DFT results

Within DFT-r2SCAN, NaCa2NpO6 in R3 is found to have an average QTAIM charge of Na of 0.88 e, an average QTAIM charge of Ca of 1.61 e, an average QTAIM charge of Np of 2.87 e and an average QTAIM charge of O of -1.16 e.
Rb5PtAs2 in P63/mmc, No. 194 was studied in r2SCAN+rVV10, where its average QTAIM charge of Rb equals 0.70 e, its average QTAIM charge of Pt equals -0.94 e and its average QTAIM charge of As equals -1.28 e.
dolomite-type BaTi(BO3)2 was studied in DFT-r2SCAN, where its average QTAIM charge of Ba equals 1.69 e, its average QTAIM charge of Ti equals 2.44 e, its average QTAIM charge of B equals 2.41 e and its average QTAIM charge of O equals -1.49 e.
Within DFT-r2SCAN, Ti4InGaN2 in P-6m2, No. 187 is found to have an average QTAIM charge of Ti of 1.43 e, an average QTAIM charge of In of -0.86 e, an average QTAIM charge of Ga of -1.02 e and an average QTAIM charge of N of -1.93 e.
Within r2SCAN+rVV10, K4HfTe4 in P42/nmc, No. 137 is found to have an average QTAIM charge of K of 0.80 e, an average QTAIM charge of Hf of 1.71 e and an average QTAIM charge of Te of -1.23 e.
Within r2SCAN+rVV10, Na2TlCl3 in Pmc21, No. 26 is found to have an average QTAIM charge of Na of 0.88 e, an average QTAIM charge of Tl of 0.72 e and an average QTAIM charge of Cl of -0.82 e.
Ca6Pt5 in Immm, No. 71 was studied in DFT-r2SCAN, where its average QTAIM charge of Ca equals 1.35 e and its average QTAIM charge of Pt equals -1.62 e.
Within DFT-r2SCAN, Dy2Mn3Si5 in P4/mnc, No. 128 is found to have an average QTAIM charge of Dy of 1.50 e, an average QTAIM charge of Mn of 0.13 e and an average QTAIM charge of Si of -0.68 e.